- corundum-type V2O3, (10-11) slab, 7.9 Å film: HSE (remark: doubtful) electron affinity (EA) 3.67 eV
- SiAs, neutral point defect V_Si (site 3 of 3) in a sheet, 36-atom cell: HISS+SOC electron affinity (EA) 4.71 eV
- ordered K0.5Na0.5HgBr3 in #148, (11-20) slab, 3.6 Å film: DFT-LDA electron affinity (EA) 3.32 eV
- KAuS3 (potassium gold sulfide) in #15, (001) slab, 3.4 Å film: GGA-PBEsol electron affinity (EA) 2.87 eV
- MgCd3S2Se2 in R3m, (11-20) surface, 6.3 Å film: AM05 electron affinity (EA) 3.56 eV
- MoGaO3 (molybdenum gallium oxide) in #15, (110) slab, 13.4 Å film: GGA-PBEsol (remark: not the ground state) electron affinity (EA) 4.02 eV
- ordered Ba0.5Ca1.5Ge in #26, (110) slab, 4.3 Å film: HSE12+SOC electron affinity (EA) 1.94 eV
- K2LiGaAs2 (potassium lithium gallium arsenide) in #64, (110) slab, 9.6 Å film: r²SCAN electron affinity (EA) 2.03 eV
- Sr2CuO2Br in #166, (11-20) slab, 8.0 Å film: PBEsol+U+D3 electron affinity (EA) 1.13 eV
- ScI3 (scandium iodide), two-dimensional (2D) nanosheet: AM05 electron affinity (EA) 3.85 eV
- ordered Mg0.5Cd0.5S0.75Se0.25 in #8, (010) slab, 4.1 Å film: TASK electron affinity (EA) 2.21 eV
- ordered Hf0.5Zr0.5Se1.5Te0.5 in #12, two-dimensional (2D) nanosheet, 3 layers: r²SCAN+D3(BJ) (remark: doubtful: the cells may differ in a second way, such as a distortion that only some of them made, so their differences needn't come from the stated change) electron affinity (EA) 5.17 eV